First-principles data

Q: What does r2SCAN-D4//ωB97X-D3(BJ) give for the gas-phase dissociative electron attachment e⁻ + GeCl3(NMe2) → GeCl3⁻ + NMe2 (remark: not checked against measurements)?
A: The thermochemical threshold energy at 0 K is -0.97 eV.

Task: estimate the CCSD(T)//ωB97X-D3(BJ) result for dissociative ionization of gas-phase TaOBr by electron impact to give TaO⁺ + Br + 2e⁻ (remark: not checked against measurements; a ground state's spin is unsure).
Answer: thermochemical threshold energy at 0 K 11.51 eV